Q: What does DFT (r2SCAN) give for α-Ga2O3 (R-3c) with Ce on 6.25% of the Ga sites (2.6×10²¹ cm⁻³) (periodic array of neutral dopants, at the undoped r2SCAN lattice, no spin-orbit coupling) (remark: not checked against measurements; one dopant per cell can't show mixed charge states; dopant states pin the Fermi level, so the carrier count is an estimate)?
A: The number of conduction-band electrons per donor is 0.09.

Q: What does RPBE on rescaled r2SCAN geometries give for an unsupported 0.73-nm-thick nanosheet with (001) faces, made of hafnium disilicide in Cmcm (4-layer slab at 300 K, current in the [100] direction) (remark: not checked against measurements)?
A: The ballistic Landauer conductance per width is 3.89 G₀/nm, the conductance per unit cross-section in the ballistic limit is 0.410 ×10¹⁵ S/m², the ratio of ballistic conductance per cross-sectional area to that of the bulk is 1.08 and the ratio of electrical conductivity to that of the bulk for a common constant relaxation time is 0.785.

Q: What does PW6B95-D3(BJ)//ωB97X-D3(BJ) give for the gas-phase oxidative addition MoCp2 + N2H4 → Mo(NH2)2Cp2 (remark: the same calculation in ωB97M-V missed its lab check on transition metals' reaction enthalpies)?
A: The enthalpy change of the reaction at 298 K is -167.2 kJ/mol.

Q: What does r2SCAN+rVV10 on rescaled r2SCAN geometries give for interstitial O in Nb<sub>4</sub>N<sub>3</sub> in I4/mmm (O kicks out one N and occupies its site, O<sub>2</sub> partial pressure of 1 bar, neglecting compound formation) (remark: not checked against measurements; the lowest interstitial has a host atom off its site, which may take a high barrier to reach; in the undisturbed crystal it would dissolve less, bind to vacancies more strongly and perhaps move faster; beyond the dilute limit, so only a formal value)?
A: The log₁₀ solubility of O (O/host atomic ratio) at 100 °C is 32.9, the log₁₀ solubility of O (O/host atomic ratio) at 400 °C is 16.3 and the log₁₀ solubility of O (O/host atomic ratio) at 800 °C is 8.6.